Calculated properties

Formula & Space group & System & Functional & Remark & Mean electron effective mass [electron masses] \\
\hline
GaAl3N4 & Pm & +1% biaxial strain in the (010) plane & r2SCAN & - & 0.28 \\
Sn2TiS5Se & P3m1 & - & GLLB-SC & - & 0.78 \\
Zn2Pb3Mg3S8 & C2/m & - & PBE & doubtful & 0.32 \\
In3Ga2P4As & R3m & at 4 GPa & PBEsol & - & 0.08 \\
CrOBr & - & nanosheet, both in-plane lattice constants changed by -3% & optB86b-vdW & - & 0.99 \\
alpha-CsSO2F & Pnma & -3% biaxial strain in the (001) plane, other dimensions held & PBEsol & doubtful: the k-points may have missed a band edge, or a crossing of bands & 3.39 \\
GaAlPSb & Pmm2 & - & PBE+D3 & doubtful: the gap is so narrow that the bands may be inverted & 0.15 \\
LiScH2F2 & R3m & - & PBE+D3(BJ) & - & 3.68 \\